Calculated properties

r2SCAN+rVV10 gives GaFe5Ti4 (101) (space group P4/mmm, no. 123) (8.6 Å thick film) (remark: doubtful) a work function of 3.91 eV.
N12 gives Sn substituting for As in BaMg2As2O8 (space group R-3) (1 in 8) a cell spin magnetic moment of 1 μ_B and a largest local magnetic moment (spin contribution) of 0.546 μ_B.
DFT (PBEsol) predicts that GaIn2PtZr4 (space group I4/mmm, no. 139) has a formation energy from the elements of -0.57 eV per atom.
WC predicts that a tantalum dopant on a cadmium site (Ta(Cd)) in stannite-type CdCu2SiTe4 (20% Ta-doped) (remark: doubtful: the moment doesn't fit the electron count, so bands are partly filled on this k-mesh) has a cell spin magnetic moment of 0.500 μ_B and a largest local magnetic moment (spin contribution) of 0.239 μ_B.
DFT (PBEsol) predicts that Ni4PdFe (100) (space group C2/m, no. 12) (15.1 Å thick film) has a net spin moment of 0.96 Bohr magnetons per atom.
DFT (PBEsol) gives the neutral vanadium vacancy (Vac(V)) (site 3 of 5) in CuV12Ge3 (space group Pmmm, no. 47) (32-atom supercell) a density of states N(E) averaged over approximately E_F ± 0.4 eV of 1.218 states/eV per atom.
MACE-MPA-0 (machine-learned potential) predicts that Ag9Cu2Ti16 (space group Fmm2, no. 42) (pair in the middle configuration) has an energy of the pair relative to the two isolated defects of -0.118 eV.
DFT (PBEsol) gives Y3ScO6 (space group R-3) a lowest photon energy hν with α ≥ 10 μm⁻¹ of 5.001 eV, a reflectance (589 nm) of 13.19 %, a refractive index at 589 nm of 2.141, an optical extinction coefficient at a wavelength of 589 nm of 0.000, a refractive index at 193 nm of 2.599 and an optical extinction coefficient at a wavelength of 193 nm of 1.171.
r2SCAN meta-GGA gives Y2Sc4P2As3Sb (space group Cm) a ρ_calc of 4.779 g/cc, an average nearest-neighbour interatomic distance of 2.717 Å, an a of 17.28 Å, a lattice parameter b of 3.966 Å, a c of 7.975 Å and a conventional unit cell angle β of 103.1 degrees.
GAM predicts that RuTaGe (space group P-6m2, no. 187) has an average volume per atom of 15.2 Å^3/atom.
PET-OMat-S (machine-learned potential) gives Mo2WGe6 (space group Immm, no. 71) an average volume per atom of 15.4 Å^3/atom.
r2SCAN+rVV10 gives ZrTiSi (space group P4/nmm) (remark: doubtful: it includes the strain energy of another functional's geometry) a formation energy from the elements of -0.84 eV per atom.
r2SCAN meta-GGA predicts that a neutral gallium-on-arsenic antisite (Ga(As)) (next to 4 Ga) in Ga3BNAs3 (space group P1, no. 1) (32-atom supercell) has an avg. 1NN radial relaxation around the defect (+ outward, − inward) of -0.001 Å and a maximum displacement of a host atom from its unrelaxed position of 0.152 Å.
r2SCAN meta-GGA predicts that an iron dopant on a cobalt site (Fe(Co)) in PtCoSr3O6 (space group R-3c, no. 167) (1/4 substitution) (remark: doubtful: the run may have ended in a false, metastable or unconverged electronic or spin state) has a largest local magnetic moment (spin contribution) of 3.897 μ_B.
DFT (PBEsol) gives SnAl2MgAs4 (space group I-42m, no. 121) (remark: doubtful: two programs disagree under PBEsol) an average volume per atom of 25.1 Å^3/atom.
HSEsol predicts that the (100) surface of CaNiPN (space group P4/nmm) (9.0 Å film) has a density of states N(E) averaged over approximately E_F ± 0.2 eV of 0.315 states/eV per atom.
r2SCAN meta-GGA predicts that Hf2ZnN (space group R-3m) has a density of states N(E) averaged over approximately E_F ± 0.2 eV of 0.349 states/eV per atom and an average v_F of 4.963 10⁵ m/s.
BEEF-vdW predicts that a neutral oxygen interstitial (O(i)) in Al3AgAu4Ca2 (space group P-4m2, no. 115) (30-atom supercell, elemental reference states) (remark: doubtful: it includes the strain energy of another functional's geometry) has a formation energy of -3.51 eV.
HSE06 hybrid DFT predicts that the (110) surface of CeSi2 (cerium disilicide) (space group I4_1/amd, no. 141) (10.0 Å thick film) has a density of states N(E) averaged over approximately E_F ± 0.2 eV of 0.699 states/eV per atom.
DFT (PBEsol) predicts that D022 niobium trialuminide (space group I4/mmm, no. 139) has a density of states N(E) averaged over approximately E_F ± 0.4 eV of 0.176 states/eV per atom.
HSE06 hybrid DFT predicts that a neutral iodine-on-tellurium antisite (I(Te)) in BaTeI (space group C2/m, no. 12) (30-atom supercell, elemental reference states) (remark: doubtful: it includes the strain energy of another functional's geometry) has a formation energy of 0.09 eV.
r2SCAN meta-GGA predicts that a selenium dopant on an iodine site (Se(I)) in Cd2As3I (space group C2/c, no. 15) (16.7% Se-doped) has an a of 8.487 Å, a lattice parameter b of 9.680 Å, a c of 7.995 Å and a change in average atomic volume of -1.626 %.
r2SCAN meta-GGA gives Bi3Cu2Ag2Sr4As (space group Imm2, no. 44) a density of states N(E) averaged over approximately E_F ± 0.4 eV of 0.087 states/eV per atom and a Sr2AgCuAs2–Sr2AgCuBi2 mixing energy (P-6m2 endmembers as reference) of 33.10 meV/atom.
r2SCAN+rVV10 predicts that NiPdCo (100) (space group C2/m, no. 12) (10.6 Å thick film) has a calculated bandgap energy of 0.00 eV.
DFT-LDA gives InZn2La (001) (space group Pmma, no. 51) (15.3 Å thick film) a density of states N(E) averaged over approximately E_F ± 0.2 eV of 0.515 states/eV per atom.
WC predicts that Mo3VS4Te4 (space group Pm) has a density of states N(E) averaged over approximately E_F ± 0.4 eV of 0.367 states/eV per atom.
vdW-DF-cx gives In2AgCa3 (space group P4/mmm, no. 123) (remark: doubtful) a density of states N(E) averaged over approximately E_F ± 0.2 eV of 0.510 states/eV per atom.
HISS predicts that the (11-20) surface of SrSn2Te3 (space group P-3m1) (11.3 Å film) has an ionization energy of 4.36 eV.
HISS predicts that Rh2CrTe4 (110) (space group C2/m, no. 12) (11.3 Å thick film) has a largest local magnetic moment (spin contribution) of 3.751 μ_B.
AM05 gives a manganese dopant on a rhodium site (Mn(Rh)) in AlCuRhSc (space group F-43m, no. 216) (1/8 substitution) a density of states N(E) averaged over approximately E_F ± 0.4 eV of 0.619 states/eV per atom, a spin polarisation near the Fermi level of -9.88 %, a cell spin magnetic moment of 3.323 μ_B and a largest local magnetic moment (spin contribution) of 2.917 μ_B.
OFR2 gives Rb2AsOF5 (space group I4mm, no. 107) (remark: doubtful) a directionally averaged hole effective mass (harmonic mean) of 3.520 m_0.
BEEF-vdW gives AgMo5 (space group C2/m, no. 12) (remark: doubtful: it includes the strain energy of another functional's geometry) a formation energy from the elements of 0.32 eV per atom.